First-principles data

[r²SCAN+rVV10//rev-vdW-DF2] the reaction MoI2* → MoI* + I* on Mo(110) precovered with 10.7 N per nm², 1.12 nm² cell (remark: the same calculation in rev-vdW-DF2 missed its lab check on clean surfaces' barriers; the layer rearranges into a lower form than its reference; the surface itself rearranges; the layer has a lower arrangement that the search missed; the barrier may be too high, as the path starts above the reactants' lowest state; the layer rearranges into a higher form than its reference, and a lower one may exist): reverse Ea relative to isolated adsorbed products = 1.47 eV